{"formula": "BeSrBaAs₂", "sg": "No. 8", "xc": "WC", "remark": "doubtful: it includes the strain energy of another functional's geometry", "alloy formation enthalpy from the Cmc21 parent compounds Sr₂BeAs₂ and Ba₂BeAs₂ [meV per atom]": 9.429}